r2SCAN+rVV10 gives MgCu2 in Cmcm a plasma frequency ωp along a of 8.22 eV, a plasma frequency along the b axis of 7.37 eV, a c-axis plasma frequency of 7.69 eV and a maximum plasma frequency over all directions of 8.22 eV. r2SCAN+rVV10 predicts that BaHgIn in Imm2 has a plasma frequency ωp along a of 2.72 eV, a plasma frequency along the b axis of 2.36 eV, a c-axis plasma frequency of 2.59 eV and a maximum plasma frequency over all directions of 2.72 eV.